Calculated properties

HSE06 run on orthorhombic Pca2_1 ZrO2:La (6.25% of cation sites) with compensating vacancies on 1.56% and additional uncompensated vacancies on 1.56% of the O sites, zero stress, one Zr30La2O62 special quasirandom structure (SQS) (remark: not checked against measurements) finished: theoretical band gap (counting any defect levels) = 1.19 eV